Simulation summary

1. clean Mo(110) surface versus an a-HfO₂ surface with 6.7 OH groups per nm², initial uptake of MoO2Cl2 after the inhibitor butylphosphonic acid (100 Pa; a full layer wherever it stays), precursor at 10 Pa: transition-state theory on optB88-vdW//r2SCAN+rVV10 (no better than guessing on published processes) (remark: r2SCAN+rVV10 missed its lab check on sticking probabilities; first steps on ideal surfaces, not a film's selectivity; one patch of a glass that a learned potential made; this approach missed its lab check on selectivity; uptake on HfO2 is rough) log10 of the ratio of the uptake rate on Mo(110) to that on HfO₂ at 250 °C -21.9